Relaxed structures from a DFT study of As on Se's site in MgZn3Se4 (P-43m)

They can include metastable forms and reference structures, such as a clean host or a free molecule. Learned potentials proposed many of the starting structures, and made any amorphous part.

A periodic cell (AsMg6Se23Zn18, charge +2, net moment 1 μB), relaxed in r2SCAN with forces of up to 0.13 eV/Å left:
48
Lattice="-5.7376 -5.7376 5.7376 -5.7376 5.7376 5.7376 -5.7376 0 -11.4751" pbc="T T T"
Zn -8.604 -0.007 -8.585
Se -9.976 -1.519 -7.187
Se -7.215 1.445 -7.168
Zn -8.497 -2.918 -5.832
Mg -11.461 -0.035 -5.732
Mg -5.72 -0.023 -5.736
Zn -8.603 2.844 -5.708
Se -12.928 -1.502 -4.255
Se -9.979 1.432 -4.276
Se -7.201 -1.508 -4.24
Se -12.921 4.252 -4.209
As -9.743 -4.066 -4.034
Zn -8.588 -0.005 -2.857
Zn -2.85 -0.009 -2.863
Zn -11.405 2.833 -2.893
Zn -11.523 -2.915 -2.829
Zn -5.684 2.822 -2.841
Se -7.227 -4.228 -1.516
Se -15.679 -1.458 -1.451
Se -9.97 -1.493 -1.464
Se -4.232 -1.475 -1.451
Se -12.879 1.436 -1.519
Se -7.189 1.45 -1.469
Se -9.985 4.239 -1.458
Zn -8.598 -2.872 0.043
Mg -11.457 -0.013 0.007
Mg -5.713 -0.006 0.013
Zn -8.55 2.834 0.035
Se -9.992 -4.297 1.47
Se -12.89 -1.521 1.462
Se -7.193 -1.476 1.471
Se -9.982 1.452 1.465
Se -4.247 1.457 1.495
Se -7.183 4.268 1.486
Zn -5.709 -2.864 2.845
Zn -14.229 -0.172 2.925
Zn -8.582 -0.001 2.88
Zn -11.389 2.881 2.868
Zn -5.717 2.86 2.882
Se -7.198 -4.223 4.265
Se -9.988 -1.476 4.265
Se -7.173 1.46 4.278
Mg -5.908 5.573 5.573
Mg -11.467 -0.026 5.725
Zn -8.573 2.844 5.741
Zn -8.623 -2.864 5.756
Se -10 1.463 7.192
Zn -8.587 0.002 8.574

A periodic cell (AsMg6Se23Zn18, charge +3), relaxed in HSE06 with forces of up to 0.16 eV/Å left:
48
Lattice="-5.7376 -5.7376 5.7376 -5.7376 5.7376 5.7376 -5.7376 0 -11.4751" pbc="T T T"
Se -7.039 -0.987 -9.775
Se -7.461 1.495 -6.912
Zn -8.333 -2.522 -6.083
Mg -11.497 -0.002 -5.659
Mg -5.827 0.131 -5.607
Zn -8.76 2.99 -5.554
Se -12.857 -1.575 -4.24
Se -7.237 -1.48 -4.248
Se -10.094 1.507 -4.189
As -10.847 -5.263 -3.628
Zn -14.226 -0.026 -2.95
Zn -8.7 -0.027 -2.858
Zn -2.82 0.046 -2.9
Zn -11.527 2.886 -2.876
Zn -11.702 -3.073 -2.661
Se -10.163 4.778 -1.796
Se -10.047 -1.601 -1.554
Se -4.246 -1.409 -1.544
Se -12.905 1.471 -1.466
Se -7.21 1.468 -1.55
Se -7.056 -4.164 -1.397
Mg -11.368 -0.024 -0.086
Mg -5.741 -0.006 -0.068
Zn -8.63 -2.837 -0.001
Zn -8.233 2.577 0.294
Se -12.803 -1.489 1.415
Se -7.193 -1.444 1.397
Se -9.985 1.442 1.443
Se -4.298 1.479 1.371
Se -7.133 4.345 1.45
Se -9.957 -4.256 1.468
Zn -5.746 -2.839 2.769
Zn -11.41 2.894 2.799
Zn -5.676 2.875 2.791
Zn -11.364 -2.874 2.885
Zn -8.56 -0.043 2.854
Zn -3.071 0.219 3.019
Zn -13.698 -0.237 3.164
Se -7.185 -4.191 4.216
Se -7.104 1.444 4.211
Se -9.968 -1.435 4.283
Se -4.367 -1.437 4.254
Mg -5.84 5.536 5.312
Zn -8.814 2.622 5.366
Zn -8.584 -2.837 5.74
Mg -11.334 0.057 5.786
Se -9.867 1.548 7.225
Se -9.897 -1.504 9.891

A periodic cell (AsMg6Se23Zn18, charge +2, net moment 1 μB), relaxed in HSE06 with forces of up to 0.17 eV/Å left:
48
Lattice="-5.7376 -5.7376 5.7376 -5.7376 5.7376 5.7376 -5.7376 0 -11.4751" pbc="T T T"
Se -6.574 -0.859 -9.623
Zn -8.601 0.226 -8.518
Se -7.256 1.514 -6.975
Zn -8.298 -2.535 -6.123
Mg -11.415 0.008 -5.715
Mg -5.744 -0.013 -5.61
Zn -8.613 2.962 -5.579
Se -7.285 -1.512 -4.236
Se -10.013 1.49 -4.237
As -10.613 -4.89 -3.722
Zn -2.86 0.009 -2.955
Zn -11.678 -2.843 -2.772
Zn -8.652 0.013 -2.826
Zn -5.718 2.864 -2.83
Zn -11.255 2.865 -2.702
Se -4.3 -1.446 -1.561
Se -7.249 -4.272 -1.479
Se -15.613 -1.487 -1.534
Se -10.068 -1.496 -1.505
Se -7.18 1.432 -1.468
Se -12.899 1.459 -1.533
Se -9.937 4.199 -1.187
Zn -8.648 -2.868 -0.037
Mg -11.461 -0.005 0.013
Mg -5.714 -0.017 -0.021
Zn -8.485 2.753 0.13
Se -7.218 -1.456 1.383
Se -4.231 1.463 1.407
Se -10.01 -4.24 1.476
Se -12.899 -1.429 1.534
Se -9.991 1.409 1.5
Se -7.136 4.264 1.502
Zn -5.75 -2.82 2.736
Zn -11.505 2.795 2.821
Zn -5.65 2.864 2.823
Zn -8.586 -0.071 2.852
Zn -14.323 -0.185 3.031
Se -7.242 -4.166 4.153
Se -4.276 -1.404 4.155
Se -7.101 1.415 4.211
Se -10.012 -1.44 4.287
Zn -8.885 2.543 5.301
Mg -5.849 5.643 5.27
Zn -8.615 -2.825 5.711
Mg -11.512 0.005 5.719
Se -7.18 -1.461 7.149
Se -9.981 1.495 7.15
Zn -8.559 0.014 8.496

A periodic cell (AsMg6Se23Zn18, charge +1), relaxed in HSE06:
48
Lattice="-5.7376 -5.7376 5.7376 -5.7376 5.7376 5.7376 -5.7376 0 -11.4751" pbc="T T T"
Se -7.294 1.459 -7.183
Se -10.055 -1.511 -7.141
Zn -8.498 -2.966 -5.848
Mg -5.734 -0.022 -5.793
Mg -11.453 -0.006 -5.686
Zn -8.486 2.959 -5.6
As -9.715 -4.768 -4.778
Se -7.201 -1.494 -4.343
Se -9.957 1.5 -4.327
Zn -8.566 -0.002 -2.959
Zn -2.941 -0.038 -2.872
Zn -11.33 2.968 -2.943
Zn -14.285 0.205 -2.776
Zn -5.647 2.746 -2.813
Zn -11.798 -2.621 -2.631
Se -9.953 -1.534 -1.566
Se -7.195 -4.28 -1.511
Se -4.31 -1.494 -1.469
Se -7.21 1.418 -1.468
Se -12.687 1.536 -1.548
Se -9.926 4.337 -1.512
Se -15.462 -0.818 -0.815
Zn -8.633 2.864 -0.062
Zn -8.592 -2.93 -0.018
Mg -11.361 -0.018 -0.043
Mg -5.758 -0.037 -0.004
Mg -0.475 0.126 0.12
Se -10.005 -4.33 1.421
Se -7.242 4.293 1.442
Se -12.676 -1.532 1.503
Se -7.241 -1.475 1.454
Se -9.976 1.473 1.454
Se -4.314 1.468 1.502
Se -1.606 -1.528 1.551
Zn -6.127 2.558 2.619
Zn -14.192 -0.073 2.753
Zn -11.49 2.858 2.82
Zn -5.778 -2.842 2.883
Zn -8.652 -0.041 2.866
Zn -2.991 -0.043 2.938
Se -7.364 -4.188 4.214
Se -10.049 -1.456 4.294
Se -7.269 1.407 4.358
Mg -11.497 0.02 5.729
Zn -8.694 -2.818 5.757
Zn -8.711 2.849 5.77
Se -7.316 -1.39 7.228
Se -10.071 1.452 7.256

A periodic cell (AsMg6Se23Zn18, net moment 1 μB), relaxed in HSE06:
48
Lattice="-5.7376 -5.7376 5.7376 -5.7376 5.7376 5.7376 -5.7376 0 -11.4751" pbc="T T T"
Se -7.197 -1.448 -9.991
Se -7.24 1.462 -7.177
Zn -8.634 -2.901 -5.795
Mg -5.745 -0.009 -5.744
Zn -8.616 2.871 -5.713
Se -7.22 -1.485 -4.288
Se -10.015 1.456 -4.27
As -9.91 -4.182 -4.171
Zn -11.555 -2.91 -2.906
Zn -5.747 -2.868 -2.873
Zn -8.608 -0.024 -2.874
Zn -2.874 -0.005 -2.871
Zn -5.735 2.845 -2.87
Zn -11.455 2.867 -2.866
Se -7.209 -4.275 -1.472
Se -10.031 -1.496 -1.498
Se -4.277 -1.463 -1.464
Se -12.922 1.462 -1.491
Se -7.209 1.45 -1.468
Se -15.747 -1.438 -1.439
Se -10.004 4.248 -1.441
Zn -8.615 -2.87 -0.018
Mg -11.48 -0.017 -0.013
Mg -5.743 0.002 0.005
Mg -0.051 0.006 -0.021
Zn -8.604 2.847 0.012
Se -10.009 -4.281 1.457
Se -12.921 -1.489 1.468
Se -7.225 -1.459 1.456
Se -10.022 1.455 1.465
Se -4.286 1.481 1.471
Se -7.204 4.27 1.473
Zn -5.749 -2.848 2.853
Zn -14.356 -0.044 2.855
Zn -8.618 0.001 2.871
Zn -2.885 0.014 2.873
Zn -5.744 2.88 2.887
Se -4.29 -1.449 4.249
Se -7.216 -4.245 4.271
Se -10.027 -1.462 4.266
Se -7.21 1.471 4.278
Zn -8.634 -2.85 5.739
Mg -11.486 0.003 5.737
Mg -5.748 -0.004 5.741
Zn -8.606 2.879 5.741
Se -7.245 -1.444 7.198
Se -10.024 1.479 7.199
Zn -8.618 0.02 8.606

A periodic cell (AsMg6Se23Zn18, charge -1), relaxed in HSE06:
48
Lattice="-5.7376 -5.7376 5.7376 -5.7376 5.7376 5.7376 -5.7376 0 -11.4751" pbc="T T T"
Zn -8.589 0.003 -8.608
Se -9.988 -1.45 -7.213
Se -7.206 1.49 -7.218
Mg -5.735 0.013 -5.771
Zn -8.664 -2.925 -5.668
Mg -11.466 -0.01 -5.733
Zn -8.592 2.863 -5.737
As -10.029 -4.297 -4.301
Se -12.944 -1.453 -4.257
Se -7.182 -1.444 -4.283
Se -9.998 1.467 -4.267
Zn -11.397 -2.925 -2.937
Zn -5.756 -2.856 -2.865
Zn -14.336 0.001 -2.852
Zn -8.601 -0.021 -2.868
Zn -2.868 0.002 -2.884
Zn -11.466 2.864 -2.865
Zn -5.734 2.861 -2.888
Se -7.194 -4.271 -1.461
Se -4.261 -1.466 -1.467
Se -12.943 1.489 -1.473
Se -7.2 1.469 -1.469
Se -9.99 4.261 -1.461
Se -10.018 -1.441 -1.449
Zn -8.599 -2.856 -0.026
Mg -11.501 0.014 0.006
Mg -5.732 0.004 -0.005
Zn -8.617 2.856 0
Se -9.996 -4.267 1.448
Se -4.255 1.468 1.449
Se -12.938 -1.475 1.481
Se -7.202 -1.458 1.467
Se -10.016 1.47 1.483
Se -7.201 4.257 1.465
Zn -14.41 0.059 2.805
Zn -5.727 -2.85 2.884
Zn -8.611 -0.003 2.87
Zn -5.723 2.85 2.862
Se -7.215 -4.266 4.249
Se -10.013 -1.468 4.271
Se -7.204 1.464 4.269
Se -4.274 4.251 4.259
Mg -5.733 -5.733 5.734
Zn -8.581 -2.853 5.738
Mg -11.477 0.008 5.742
Zn -8.61 2.856 5.748
Se -10.016 1.467 7.219
Se -7.209 4.255 7.195

A periodic cell (AsMg6Se23Zn18, charge +5), relaxed in HSE06:
48
Lattice="-5.7376 -5.7376 5.7376 -5.7376 5.7376 5.7376 -5.7376 0 -11.4751" pbc="T T T"
Se -7.105 -1.41 -9.877
As -5.526 0.257 -9.124
Se -7.007 1.32 -7.526
Zn -8.29 -2.522 -6.041
Mg -5.702 0.044 -5.631
Zn -8.891 3.248 -5.377
Se -9.938 1.426 -4.29
Se -7.18 -1.439 -4.242
Zn -5.646 -2.8 -2.893
Zn -2.843 0.217 -2.912
Zn -11.463 2.594 -2.878
Zn -8.535 0.057 -2.832
Zn -11.759 -2.303 -2.607
Se -10.127 4.535 -1.809
Se -15.67 -1.43 -1.477
Se -9.896 -1.441 -1.472
Se -4.196 -1.342 -1.525
Se -7.178 1.575 -1.482
Se -7.071 -4.165 -1.413
Se -12.917 1.417 -1.398
Mg -5.778 -0.016 -0.062
Zn -8.547 -2.844 0.049
Mg -11.29 0.071 0.009
Zn -8.167 2.643 0.411
Se -4.254 1.457 1.321
Se -9.987 -4.196 1.437
Se -12.747 -1.479 1.407
Se -7.179 -1.431 1.473
Se -9.934 1.522 1.52
Se -7.068 4.401 1.589
Zn -5.784 -2.859 2.849
Zn -3.167 -0.028 2.803
Zn -5.517 2.849 2.769
Zn -11.323 -2.842 2.944
Zn -8.542 0.008 2.881
Zn -13.715 -0.246 3.165
Se -7.095 1.589 4.222
Se -7.095 -4.275 4.336
Se -4.344 -1.463 4.301
Se -9.926 -1.403 4.301
Mg -6.613 4.784 4.807
Zn -8.919 2.595 5.394
Zn -8.561 -2.88 5.675
Mg -5.754 0.073 5.73
Mg -11.352 0.054 5.786
Se -7.272 -1.361 7.136
Se -9.953 1.579 7.249
Zn -8.605 0.088 8.581

A periodic cell (AsMg6Se23Zn18, charge +4, net moment 1 μB), relaxed in HSE06 with forces of up to 0.23 eV/Å left:
48
Lattice="-5.7376 -5.7376 5.7376 -5.7376 5.7376 5.7376 -5.7376 0 -11.4751" pbc="T T T"
Se -7.061 -1.215 -9.769
As -5.255 0.236 -9.218
Se -7.338 1.495 -7.052
Zn -8.302 -2.538 -6.08
Mg -11.486 0.011 -5.696
Mg -5.796 0.094 -5.62
Zn -8.698 2.968 -5.61
Se -7.209 -1.483 -4.251
Se -10.006 1.458 -4.262
Zn -8.62 0.002 -2.873
Zn -2.847 0.098 -2.923
Zn -11.464 2.681 -2.853
Zn -11.836 -2.608 -2.543
Se -10.123 4.591 -1.738
Se -9.967 -1.532 -1.522
Se -15.669 -1.45 -1.501
Se -4.228 -1.38 -1.521
Se -7.19 1.499 -1.531
Se -7.07 -4.163 -1.411
Se -12.909 1.408 -1.427
Mg -5.756 -0.008 -0.058
Zn -8.599 -2.859 0.027
Mg -11.317 0.002 -0.019
Zn -8.196 2.596 0.334
Se -9.986 -4.244 1.447
Se -12.799 -1.491 1.402
Se -7.193 -1.437 1.416
Se -4.295 1.471 1.378
Se -9.956 1.476 1.477
Se -7.107 4.371 1.496
Zn -5.748 -2.821 2.784
Zn -11.387 2.914 2.822
Zn -5.628 2.886 2.805
Zn -11.361 -2.858 2.893
Zn -8.549 -0.028 2.866
Zn -3.083 0.188 2.986
Zn -13.689 -0.258 3.174
Se -7.199 -4.175 4.227
Se -7.09 1.475 4.216
Se -9.975 -1.411 4.28
Se -4.338 -1.444 4.264
Mg -6.272 5.226 5.122
Zn -8.845 2.596 5.356
Zn -8.634 -2.855 5.716
Mg -11.35 0.065 5.785
Se -7.222 -1.47 7.176
Se -9.907 1.573 7.223
Zn -8.578 0.03 8.547

A periodic cell (AsMg6Se23Zn18, charge +1, net moment 2 μB), relaxed in HSE06:
48
Lattice="-5.7376 -5.7376 5.7376 -5.7376 5.7376 5.7376 -5.7376 0 -11.4751" pbc="T T T"
Se -7.215 -1.457 -9.98
Se -10.013 -1.514 -7.179
Se -7.264 1.442 -7.162
Zn -8.463 -2.876 -5.841
Mg -5.735 0.013 -5.732
Zn -8.644 2.865 -5.726
Se -7.196 -1.479 -4.27
Se -10.011 1.452 -4.279
As -9.943 -4.112 -4.185
Zn -8.613 -0.004 -2.874
Zn -2.865 -0.004 -2.869
Zn -5.72 2.85 -2.862
Zn -11.447 2.866 -2.909
Zn -11.6 -2.882 -2.806
Se -7.209 -4.229 -1.489
Se -10.013 -1.493 -1.49
Se -4.264 -1.455 -1.461
Se -15.738 -1.442 -1.46
Se -12.886 1.437 -1.529
Se -7.214 1.468 -1.483
Se -10.017 4.289 -1.492
Zn -8.624 -2.854 0.017
Mg -11.439 0.005 -0.015
Mg -5.745 0.009 -0.003
Zn -8.585 2.873 -0.001
Se -12.912 -1.489 1.425
Se -10 -4.276 1.468
Se -7.208 -1.462 1.461
Se -9.993 1.476 1.454
Se -4.284 1.468 1.48
Se -7.2 4.285 1.462
Zn -5.743 -2.865 2.847
Zn -8.598 0.009 2.867
Zn -2.906 -0.004 2.882
Zn -11.429 2.885 2.854
Zn -5.746 2.877 2.869
Zn -14.174 -0.132 2.959
Se -7.219 -4.233 4.268
Se -10.016 -1.456 4.258
Se -7.195 1.471 4.275
Zn -8.645 -2.86 5.742
Mg -11.475 0.006 5.728
Mg -5.747 -0.016 5.742
Zn -8.603 2.87 5.726
Mg -5.852 5.667 5.651
Se -7.231 -1.475 7.205
Se -10.015 1.483 7.189
Zn -8.624 0.013 8.577

A periodic cell (AsMg6Se23Zn18, charge +5), relaxed in DD-RSH-CAM:
48
Lattice="-5.7376 -5.7376 5.7376 -5.7376 5.7376 5.7376 -5.7376 0 -11.4751" pbc="T T T"
Se -7.099 -1.413 -9.885
As -5.535 0.248 -9.119
Se -7.011 1.308 -7.52
Zn -8.311 -2.548 -6.021
Mg -5.705 0.037 -5.636
Zn -8.883 3.233 -5.387
Se -9.943 1.411 -4.303
Se -7.171 -1.434 -4.248
Zn -5.642 -2.789 -2.886
Zn -2.846 0.235 -2.918
Zn -11.462 2.583 -2.873
Zn -8.53 0.059 -2.836
Zn -11.758 -2.308 -2.611
Se -10.132 4.535 -1.808
Se -15.68 -1.426 -1.473
Se -9.898 -1.432 -1.468
Se -4.189 -1.325 -1.516
Se -7.173 1.576 -1.48
Se -7.055 -4.168 -1.4
Se -12.913 1.398 -1.381
Mg -5.783 -0.018 -0.071
Zn -8.543 -2.837 0.045
Mg -11.282 0.07 0.013
Zn -8.176 2.659 0.405
Se -4.257 1.439 1.303
Se -9.999 -4.198 1.416
Se -12.738 -1.476 1.39
Se -7.172 -1.418 1.471
Se -9.942 1.525 1.513
Se -7.064 4.415 1.59
Zn -3.173 -0.037 2.806
Zn -5.503 2.848 2.752
Zn -5.789 -2.858 2.856
Zn -11.322 -2.838 2.938
Zn -8.536 0.023 2.886
Zn -13.71 -0.241 3.158
Se -7.08 1.606 4.232
Se -4.357 -1.464 4.319
Se -9.932 -1.388 4.306
Se -7.083 -4.286 4.352
Mg -6.613 4.779 4.808
Zn -8.927 2.592 5.398
Zn -8.561 -2.878 5.672
Mg -5.761 0.076 5.726
Mg -11.352 0.053 5.795
Se -7.267 -1.355 7.126
Se -9.963 1.572 7.253
Zn -8.608 0.086 8.584

A periodic cell (AsMg6Se23Zn18, charge +4, net moment 1 μB), relaxed in DD-RSH-CAM with forces of up to 0.21 eV/Å left:
48
Lattice="-5.7376 -5.7376 5.7376 -5.7376 5.7376 5.7376 -5.7376 0 -11.4751" pbc="T T T"
Se -7.065 -1.22 -9.779
As -5.256 0.222 -9.218
Se -7.329 1.481 -7.054
Zn -8.322 -2.56 -6.059
Mg -11.488 0.009 -5.699
Mg -5.797 0.093 -5.618
Zn -8.695 2.963 -5.611
Se -7.201 -1.477 -4.254
Se -10.014 1.449 -4.271
Zn -8.618 0.005 -2.876
Zn -2.849 0.109 -2.926
Zn -11.464 2.675 -2.847
Zn -11.825 -2.617 -2.552
Se -10.135 4.599 -1.736
Se -9.967 -1.522 -1.517
Se -15.673 -1.444 -1.495
Se -4.221 -1.368 -1.513
Se -7.184 1.494 -1.532
Se -7.055 -4.162 -1.396
Se -12.909 1.396 -1.412
Mg -5.758 -0.011 -0.064
Zn -8.597 -2.856 0.025
Mg -11.312 0.003 -0.018
Zn -8.205 2.608 0.322
Se -9.993 -4.246 1.435
Se -12.793 -1.482 1.39
Se -7.189 -1.428 1.41
Se -4.301 1.459 1.361
Se -9.962 1.477 1.471
Se -7.106 4.381 1.493
Zn -5.752 -2.82 2.785
Zn -11.383 2.92 2.827
Zn -5.622 2.886 2.796
Zn -11.362 -2.857 2.889
Zn -8.547 -0.02 2.867
Zn -3.093 0.185 2.986
Zn -13.686 -0.256 3.178
Se -7.19 -4.181 4.239
Se -7.078 1.48 4.223
Se -9.986 -1.399 4.284
Se -4.349 -1.448 4.276
Mg -6.27 5.226 5.122
Zn -8.843 2.597 5.363
Zn -8.636 -2.852 5.712
Mg -11.35 0.066 5.792
Se -7.214 -1.469 7.167
Se -9.915 1.566 7.226
Zn -8.574 0.031 8.547

A periodic cell (AsMg6Se23Zn18, charge +3), relaxed in DD-RSH-CAM with forces of up to 0.23 eV/Å left:
48
Lattice="-5.7376 -5.7376 5.7376 -5.7376 5.7376 5.7376 -5.7376 0 -11.4751" pbc="T T T"
Se -7.045 -0.989 -9.792
Se -7.459 1.486 -6.904
Zn -8.352 -2.54 -6.062
Mg -11.497 -0.004 -5.661
Mg -5.826 0.13 -5.607
Zn -8.762 2.994 -5.55
Se -12.847 -1.571 -4.249
Se -7.228 -1.472 -4.249
Se -10.103 1.497 -4.196
As -10.849 -5.291 -3.624
Zn -14.218 -0.024 -2.949
Zn -8.699 -0.024 -2.862
Zn -2.817 0.052 -2.898
Zn -11.531 2.881 -2.873
Zn -11.703 -3.069 -2.659
Se -10.168 4.778 -1.792
Se -10.051 -1.592 -1.553
Se -7.203 1.461 -1.553
Se -4.246 -1.401 -1.535
Se -12.905 1.462 -1.451
Se -7.042 -4.163 -1.381
Mg -11.365 -0.024 -0.089
Mg -5.743 -0.009 -0.074
Zn -8.63 -2.834 -0.003
Zn -8.245 2.588 0.279
Se -12.792 -1.48 1.404
Se -7.188 -1.435 1.389
Se -9.993 1.44 1.433
Se -4.307 1.472 1.355
Se -7.133 4.356 1.439
Se -9.96 -4.263 1.46
Zn -5.748 -2.838 2.767
Zn -11.408 2.897 2.801
Zn -5.678 2.875 2.783
Zn -11.363 -2.875 2.881
Zn -8.56 -0.038 2.854
Zn -3.081 0.22 3.017
Zn -13.692 -0.235 3.167
Se -7.173 -4.197 4.228
Se -7.096 1.443 4.219
Se -9.978 -1.425 4.288
Se -4.378 -1.439 4.264
Mg -5.833 5.532 5.31
Zn -8.803 2.634 5.381
Zn -8.585 -2.836 5.737
Mg -11.332 0.059 5.794
Se -9.87 1.541 7.229
Se -9.897 -1.504 9.887

A periodic cell (AsMg6Se23Zn18, charge +2, net moment 1 μB), relaxed in DD-RSH-CAM with forces of up to 0.16 eV/Å left:
48
Lattice="-5.7376 -5.7376 5.7376 -5.7376 5.7376 5.7376 -5.7376 0 -11.4751" pbc="T T T"
Se -6.578 -0.866 -9.649
Zn -8.605 0.224 -8.521
Se -7.245 1.5 -6.971
Zn -8.315 -2.552 -6.105
Mg -11.415 0.008 -5.72
Mg -5.743 -0.012 -5.6
Zn -8.611 2.959 -5.58
Se -7.28 -1.505 -4.235
Se -10.021 1.482 -4.248
As -10.626 -4.902 -3.732
Zn -2.863 0.012 -2.956
Zn -11.687 -2.827 -2.77
Zn -8.652 0.017 -2.826
Zn -5.718 2.867 -2.828
Zn -11.259 2.859 -2.704
Se -4.298 -1.437 -1.551
Se -7.236 -4.274 -1.47
Se -15.615 -1.485 -1.533
Se -10.073 -1.486 -1.499
Se -12.901 1.449 -1.521
Se -7.174 1.428 -1.464
Se -9.948 4.206 -1.179
Zn -8.648 -2.866 -0.037
Mg -11.457 -0.003 0.013
Mg -5.715 -0.019 -0.024
Zn -8.483 2.752 0.133
Se -7.211 -1.45 1.375
Se -4.237 1.451 1.394
Se -10.015 -4.24 1.472
Se -12.886 -1.423 1.521
Se -9.996 1.404 1.498
Se -7.129 4.271 1.501
Zn -5.75 -2.819 2.736
Zn -11.502 2.801 2.823
Zn -5.647 2.859 2.82
Zn -8.58 -0.068 2.853
Zn -14.309 -0.189 3.036
Se -7.239 -4.169 4.156
Se -4.284 -1.406 4.164
Se -7.092 1.416 4.219
Se -10.019 -1.428 4.293
Zn -8.874 2.554 5.316
Mg -5.854 5.638 5.256
Zn -8.618 -2.826 5.708
Mg -11.513 0.004 5.723
Se -7.176 -1.45 7.132
Se -9.99 1.487 7.15
Zn -8.558 0.017 8.495

A periodic cell (AsMg6Se23Zn18, charge +1), relaxed in DD-RSH-CAM:
48
Lattice="-5.7376 -5.7376 5.7376 -5.7376 5.7376 5.7376 -5.7376 0 -11.4751" pbc="T T T"
Se -7.284 1.453 -7.185
Se -10.067 -1.504 -7.134
Zn -8.497 -2.959 -5.854
Mg -5.737 -0.02 -5.793
Mg -11.458 -0.008 -5.685
Zn -8.491 2.956 -5.605
As -9.737 -4.771 -4.782
Se -7.194 -1.487 -4.349
Se -4.274 1.403 -4.326
Se -9.966 1.491 -4.335
Zn -8.566 0.001 -2.958
Zn -2.944 -0.037 -2.875
Zn -11.329 2.971 -2.947
Zn -14.288 0.204 -2.778
Zn -5.645 2.743 -2.811
Zn -11.773 -2.646 -2.656
Se -9.954 -1.528 -1.561
Se -7.188 -4.282 -1.502
Se -4.314 -1.489 -1.462
Se -7.206 1.413 -1.459
Se -12.676 1.526 -1.544
Se -9.935 4.347 -1.503
Se -15.485 -0.813 -0.81
Zn -8.63 2.87 -0.061
Zn -8.592 -2.927 -0.016
Mg -11.352 -0.016 -0.041
Mg -5.757 -0.039 -0.004
Mg -0.492 0.124 0.118
Se -7.235 -1.467 1.45
Se -7.23 4.3 1.441
Se -12.666 -1.528 1.492
Se -1.61 -1.529 1.549
Se -9.973 1.47 1.452
Se -4.314 1.458 1.493
Zn -6.107 2.574 2.635
Zn -14.189 -0.074 2.76
Zn -11.489 2.858 2.82
Zn -5.78 -2.842 2.884
Zn -8.65 -0.039 2.872
Zn -2.992 -0.041 2.942
Se -7.368 -4.191 4.215
Se -10.056 -1.449 4.302
Se -7.259 1.405 4.365
Mg -11.499 0.02 5.73
Zn -8.694 -2.817 5.759
Zn -8.714 2.843 5.77
Se -7.307 -1.389 7.224
Se -10.082 1.443 7.251

A periodic cell (AsMg6Se23Zn18, net moment 1 μB), relaxed in DD-RSH-CAM:
48
Lattice="-5.7376 -5.7376 5.7376 -5.7376 5.7376 5.7376 -5.7376 0 -11.4751" pbc="T T T"
Se -7.191 -1.442 -9.997
Se -7.238 1.452 -7.166
Zn -8.625 -2.893 -5.808
Mg -5.745 -0.01 -5.741
Zn -8.618 2.871 -5.711
Se -7.215 -1.48 -4.294
Se -10.021 1.449 -4.276
As -9.912 -4.185 -4.173
Zn -11.57 -2.902 -2.898
Zn -5.747 -2.868 -2.873
Zn -8.608 -0.023 -2.874
Zn -2.874 -0.004 -2.871
Zn -5.733 2.843 -2.869
Zn -11.453 2.868 -2.867
Se -7.203 -4.281 -1.466
Se -10.038 -1.492 -1.494
Se -4.283 -1.457 -1.457
Se -7.203 1.444 -1.462
Se -12.911 1.452 -1.489
Se -15.754 -1.43 -1.431
Se -10.011 4.25 -1.43
Zn -8.616 -2.871 -0.019
Mg -11.476 -0.018 -0.014
Mg -5.744 0.002 0.005
Mg -0.055 0.005 -0.023
Zn -8.602 2.845 0.014
Se -7.22 -1.453 1.449
Se -10.013 -4.288 1.451
Se -12.909 -1.487 1.459
Se -10.028 1.448 1.46
Se -4.293 1.475 1.464
Se -7.196 4.276 1.468
Zn -5.751 -2.848 2.851
Zn -14.346 -0.055 2.864
Zn -8.618 0.003 2.872
Zn -2.885 0.017 2.872
Zn -5.744 2.881 2.888
Se -7.211 -4.25 4.277
Se -10.034 -1.455 4.272
Se -4.3 -1.439 4.251
Se -7.205 1.465 4.283
Zn -8.636 -2.85 5.738
Mg -11.487 0.003 5.737
Mg -5.749 -0.003 5.74
Zn -8.606 2.879 5.741
Se -7.244 -1.434 7.188
Se -10.031 1.473 7.192
Zn -8.62 0.023 8.605

A periodic cell (AsMg6Se23Zn18, charge -1), relaxed in DD-RSH-CAM:
48
Lattice="-5.7376 -5.7376 5.7376 -5.7376 5.7376 5.7376 -5.7376 0 -11.4751" pbc="T T T"
Zn -8.589 0.006 -8.608
Se -9.994 -1.442 -7.207
Se -7.195 1.481 -7.207
Mg -5.735 0.009 -5.771
Zn -8.664 -2.923 -5.668
Mg -11.466 -0.014 -5.733
Zn -8.592 2.865 -5.737
As -10.039 -4.306 -4.311
Se -12.937 -1.445 -4.264
Se -7.176 -1.436 -4.289
Se -10.008 1.458 -4.277
Zn -11.397 -2.923 -2.937
Zn -5.756 -2.854 -2.865
Zn -14.336 0.005 -2.852
Zn -8.601 -0.018 -2.868
Zn -2.868 0.006 -2.884
Zn -11.466 2.866 -2.865
Se -7.184 -4.28 -1.45
Se -4.268 -1.458 -1.461
Se -12.932 1.48 -1.462
Se -7.19 1.46 -1.459
Se -9.996 4.269 -1.455
Se -10.025 -1.433 -1.443
Zn -8.599 -2.854 -0.026
Mg -11.501 0.009 0.006
Mg -5.732 -0.001 -0.005
Zn -8.618 2.858 0
Se -10.006 -4.276 1.438
Se -4.265 1.459 1.439
Se -12.932 -1.467 1.475
Se -7.195 -1.45 1.461
Se -10.026 1.461 1.473
Se -7.194 4.265 1.459
Zn -11.472 -2.875 2.85
Zn -14.41 0.062 2.805
Zn -5.727 -2.848 2.884
Zn -8.611 0 2.87
Zn -5.723 2.852 2.862
Se -7.205 -4.275 4.259
Se -10.019 -1.461 4.277
Se -7.194 1.454 4.28
Se -4.281 4.259 4.265
Zn -8.582 -2.851 5.738
Mg -11.477 0.003 5.742
Zn -8.61 2.858 5.748
Se -10.026 1.458 7.209
Se -7.202 4.263 7.189
Mg -11.47 0 11.472
